LAK on r2SCAN geometries predicts that an In atom (bonded to 5 O; to 6 O without the defect; 2.42 Å from the defect) at an O vacancy (charge 0; the missing O was bonded to 2 In and 1 Ga; nearest metals Ga at 1.5 Å, In at 1.8 Å, In at 2.4 Å, Zn at 3.2 Å and Zn at 3.2 Å) in amorphous InGaZnO4 (cooled at 3 K/ps) (remark: such values missed their lab check, which had only other elements; a learned potential made the glass) has a C_Q(¹¹⁵In) of 358 MHz. r2SCAN meta-GGA gives an In atom (bonded to 6 O; 3.47 Å from the defect) at an O vacancy (charge 0; the missing O was bonded to 2 In and 1 Zn; nearest metals In at 1.7 Å, In at 1.9 Å, Zn at 2.1 Å, In at 3.4 Å and In at 3.5 Å) in In-Ga-Zn oxide (amorphous, 10:1:1 metal atomic ratio) (remark: such values missed their lab check, which had only other elements; a learned potential made the glass; it may ionize in a larger cell) a C_Q(¹¹⁵In) of -86 MHz and an electric field gradient asymmetry parameter of 0.88. r2SCAN meta-GGA gives an In atom (bonded to 5 O; 3.83 Å from the defect) at an O vacancy holding two H (charge +2; as one H on metal and a hydroxyl; the missing O was bonded to 4 Zn; nearest metals Zn at 2.0 Å, Zn at 2.3 Å, Zn at 2.3 Å, Zn at 2.3 Å and Zn at 3.5 Å) in In-Ga-Zn oxide (amorphous, 1:1:4 metal atomic ratio) (remark: such values missed their lab check, which had only other elements; a learned potential made the glass) a C_Q(¹¹⁵In) of 139 MHz and an electric field gradient asymmetry parameter of 0.53. LAK on r2SCAN geometries gives an In atom (bonded to 5 O at 2.04 to 2.39 Å) in In2O3 (amorphous) (undefected host, quenched structure no. 4) (remark: such values missed their lab check, which had only other elements; a learned potential made the glass) a C_Q(¹¹⁵In) of -302 MHz. r2SCAN meta-GGA predicts that an In atom (bonded to 5 O and 1 H; to 6 O without the defect; 2.28 Å from the defect) at interstitial H (charge -1; as H on metal; nearest metals In at 1.8 Å, In at 2.3 Å, Zn at 2.4 Å, Zn at 3.0 Å and Zn at 3.1 Å) in In-Ga-Zn oxide (amorphous, 2:1:1 metal atomic ratio) (remark: such values missed their lab check, which had only other elements; a learned potential made the glass; usually not the lowest form at this charge) has a C_Q(¹¹⁵In) of 278 MHz and an electric field gradient asymmetry parameter of 0.81. HSE06 on r2SCAN geometries predicts that an In atom (bonded to 5 O and 1 H; to 6 O without the defect; 1.94 Å from the defect) at an O vacancy holding one H (charge +1; as H on metal; the missing O was bonded to 3 In and 1 Zn; nearest metals Zn at 2.0 Å, In at 2.2 Å, In at 2.5 Å, In at 2.5 Å and In at 3.6 Å) in In-Ga-Zn oxide (amorphous, 3:1:2 metal atomic ratio) (remark: such values missed their lab check, which had only other elements; a learned potential made the glass) has a C_Q(¹¹⁵In) of -147 MHz. HSE06 on r2SCAN geometries gives an In atom (bonded to 5 O at 2.06 to 2.21 Å) in amorphous In-Ga-Zn oxide (In:Ga:Zn = 2:2:1) (defect-free, quenched sample 6) (remark: such values missed their lab check, which had only other elements; a learned potential made the glass; the sign means little, as η is near 1) a C_Q(¹¹⁵In) of -221 MHz. LAK on r2SCAN geometries predicts that an In atom (bonded to 6 O at 2.12 to 2.46 Å) in In-Ga-Zn oxide (amorphous, 4:1:1 metal atomic ratio) (undefected host, quenched structure no. 2) (remark: such values missed their lab check, which had only other elements; a learned potential made the glass) has a C_Q(¹¹⁵In) of 278 MHz. LAK on r2SCAN geometries gives an In atom (with a share of the trapped electrons; neighbours O at 2.16, 2.17 and 2.17 Å; nearest metal In at 2.93 Å; 3.91 Å from the defect) at interstitial H (charge -1; as a hydroxyl; nearest metals Zn at 2.5 Å, Zn at 2.5 Å, Zn at 2.6 Å, In at 2.6 Å and In at 2.6 Å) in amorphous In-Zn oxide (In:Zn = 1:1) (remark: such values missed their lab check, which had only other elements; a learned potential made the glass; metals trap two of the electrons, and in HSE06 such forms are almost never as stable as charge +1) a C_Q(¹¹⁵In) of -362 MHz and an electric field gradient asymmetry parameter of 0.18. LAK on r2SCAN geometries predicts that an In atom (bonded to 5 O; to 6 O without the defect; 2.24 Å from the defect) at an O vacancy holding one H (charge -1; as H on metal; the missing O was bonded to 3 In and 1 Zn; nearest metals Zn at 1.8 Å, In at 1.8 Å, In at 2.2 Å, Zn at 2.9 Å and In at 3.2 Å) in amorphous In-Zn oxide (In:Zn = 2:1) (remark: such values missed their lab check, which had only other elements; a learned potential made the glass; it may ionize in a larger cell; metals trap two of the electrons, and in HSE06 such forms are almost never as stable as charge +1) has a C_Q(¹¹⁵In) of 256 MHz. HSE06 on r2SCAN geometries gives an In atom (bonded to 5 O; to 6 O without the defect; 2.23 Å from the defect) at an O vacancy (charge 0; the missing O was bonded to 3 In; nearest metals In at 1.7 Å, In at 1.8 Å, In at 2.2 Å, In at 3.2 Å and Ga at 3.6 Å) in In-Ga-Zn oxide (amorphous, 3:1:1 metal atomic ratio) (remark: such values missed their lab check, which had only other elements; a learned potential made the glass) a C_Q(¹¹⁵In) of -343 MHz. HSE06 on r2SCAN geometries gives an In atom (bonded to 4 O and 1 H; to 5 O without the defect; 2.13 Å from the defect) at interstitial H (charge -1; as H on metal; nearest metals Zn at 1.7 Å, Zn at 1.8 Å, In at 2.1 Å, Zn at 3.1 Å and Zn at 3.7 Å) in In-Zn-O in the amorphous phase (In:Zn at. ratio 1:2) (remark: such values missed their lab check, which had only other elements; a learned potential made the glass; usually not the lowest form at this charge) a C_Q(¹¹⁵In) of 263 MHz. r2SCAN meta-GGA predicts that an In atom (bonded to 5 O; to 6 O without the defect; 2.30 Å from the defect) at an O vacancy holding one H (charge +1; as H on metal; the missing O was bonded to 2 In and 1 Ga; nearest metals Ga at 1.7 Å, In at 2.2 Å, In at 2.3 Å, Zn at 2.7 Å and Zn at 3.5 Å) in In-Ga-Zn oxide (amorphous, 4:2:3 metal atomic ratio) (remark: such values missed their lab check, which had only other elements; a learned potential made the glass) has a C_Q(¹¹⁵In) of 217 MHz and an electric field gradient asymmetry parameter of 0.26. LAK on r2SCAN geometries predicts that an In atom (bonded to 5 O and 1 H; to 6 O without the defect; 1.84 Å from the defect) at an O vacancy holding one H (charge -1; as H on metal; the missing O was bonded to 1 In and 3 Zn; nearest metals Zn at 1.6 Å, Zn at 1.8 Å, In at 2.0 Å, Zn at 2.2 Å and Zn at 3.1 Å) in amorphous In-Ga-Zn oxide (In:Ga:Zn = 5:1:6) (remark: such values missed their lab check, which had only other elements; a learned potential made the glass; it may ionize in a larger cell; metals trap two of the electrons, and in HSE06 such forms are almost never as stable as charge +1) has a C_Q(¹¹⁵In) of 115 MHz. HSE06 on r2SCAN geometries predicts that an In atom (bonded to 5 O; 2.27 Å from the defect) at an O vacancy (charge +2; the missing O was bonded to 3 In and 1 Ga; nearest metals Ga at 1.9 Å, In at 2.3 Å, In at 2.5 Å, In at 2.5 Å and In at 3.4 Å) in In-Ga-O in the amorphous phase (In:Ga at. ratio 3:1) (remark: such values missed their lab check, which had only other elements; a learned potential made the glass; includes a lasting rearrangement of the glass) has a C_Q(¹¹⁵In) of -395 MHz. HSE06 on r2SCAN geometries predicts that an In atom (bonded to 5 O; 3.48 Å from the defect) at an O vacancy (charge 0; the missing O was bonded to 2 In and 2 Ga; nearest metals In at 2.1 Å, In at 2.1 Å, Ga at 2.1 Å, Ga at 2.4 Å and In at 3.5 Å) in In-Ga-Zn oxide (amorphous, 3:2:1 metal atomic ratio) (remark: such values missed their lab check, which had only other elements; a learned potential made the glass) has a C_Q(¹¹⁵In) of -100 MHz.